| compound | system | functional | remark | ε11^S (static, ⊥ c) | clamped static relative permittivity along the c axis |
|---|---|---|---|---|---|
| wurtzite-type AlN with zinc substituted on 8.33% and germanium on 8.33% of the cation sites | stress-free, Al40Zn4Ge4N48 SQS supercell, one configuration | DFT-PBEsol | - | 8.74 | 10.30 |
| wurtzite ZnO doped with 25% Ca on the cation sites | (0001) film, -1% biaxial strain, one Zn36Ca12O48 SQS | r2SCAN+rVV10 | not checked against measurements | 8.23 | 9.83 |
| wurtzite Al0.83Sc0.17N doped with 2.08% La on the cation sites | stress-free, Al39Sc8LaN48 SQS supercell, one configuration | DFT-r2SCAN | - | 9.09 | 11.35 |
| wurtzite-type Al0.75Sc0.25N with zinc substituted on 4.17% and zirconium on 4.17% of the cation sites | stress-free, Al32Sc12Zr2Zn2N48 SQS supercell, one configuration | DFT-HSE06 | - | 9.37 | 12.82 |